Computed values

| formula | system | theory | remark | energy relative to the separated atoms at R = 0.9 Å [eV] | energy relative to the separated atoms at R = 1 Å [eV] | energy relative to the separated atoms at R = 1.1 Å [eV] |
|---|---|---|---|---|---|---|
| isolated neutral Cs–Pb atom pair | lowest electronic state found, relative to the separate atoms | scalar-relativistic r2SCAN | not checked against measurements | 616.3 | 394.2 | 257.0 |